{"formula": "Ra2Rb2O3", "sg": "C2/m", "xc": "vdW-DF2", "conduction-band effective mass [m₀]": 0.30}
{"formula": "Zn2SiGePAs3", "sg": "P1", "xc": "TASK", "conduction-band effective mass [m₀]": 0.20}
{"formula": "Cd3ZnSeS2Te", "sg": "Cm", "xc": "r2SCAN meta-GGA", "conduction-band effective mass [m₀]": 0.13}
{"formula": "Cs2SN2", "sg": "R-3m", "xc": "WC", "conduction-band effective mass [m₀]": 0.96}
{"formula": "Li3K5O4", "sg": "P-43m", "xc": "rMGGAC", "conduction-band effective mass [m₀]": 0.50}
{"formula": "SrMg2F6", "sg": "P-31m", "xc": "vdW-DF-cx", "conduction-band effective mass [m₀]": 0.53}
{"formula": "ZnCu2SiS2Se2", "sg": "Fmm2", "xc": "DFT-LDA", "conduction-band effective mass [m₀]": 0.14}
{"formula": "BaSbBiO6", "sg": "P312", "xc": "MS-PBEl", "conduction-band effective mass [m₀]": 0.53}